Compound	Case	Theory	Remark	Result
an O vacancy with added 2 H near the interface of orthorhombic Hf0.5Zr0.5O2(100) on amorphous SiO2	1.8 Å into the orthorhombic Hf0.5Zr0.5O2 from interface 1	DFT-HSE06	one site in one model; the defect moves or rebonds away from this site; the passivant doesn't stay bonded at the defect; not checked against measurements	passivation reaction energy (negative if exothermic) exchanging atoms with H2 molecules, Fermi level at mid-gap of orthorhombic Hf0.5Zr0.5O2 -0.17 eV
H added to a threefold-coordinated C atom (bonded to three Si) near the interface of SiO2 with the polar surfaces of 4H-SiC (model 2)	depth 0.9 Å in the 4H-SiC, SiO2 on C-face (000-1), interface 2	DFT-HSE06	one site in one model; a lower structure may be missing; this method missed its lab check	energy of the passivation reaction with atoms taken from or returned to H2 molecules, for a Fermi level in the middle of the 4H-SiC band gap (negative when exothermic) -2.26 eV
N dangling bond (backed by two Si) with added H near the interface of Si3N4 on the polar faces of GaN	interface 1, GaN (0001) (Ga face)/amorphous Si3N4, d = 3.3 Å into the Si3N4	DFT-r2SCAN	one site in one model; the defect moves or rebonds away from this site; a lower structure may be missing; not checked against measurements	reaction energy ΔE of passivation by atom exchange with H2 molecules, for a Fermi level in the middle of the GaN band gap (ΔE < 0 if exothermic) -2.26 eV
In on Si's site with added H near the interface of pseudomorphic Si0.75Ge0.25 on Si(001)	in the silicon, 3.4 Å away from interface 1	DFT-HSE06	one site in one model; not checked against measurements	reaction energy ΔE of passivation by atom exchange with H2 molecules, for a Fermi level in the middle of the Si0.75Ge0.25 band gap (ΔE < 0 if exothermic) 0.60 eV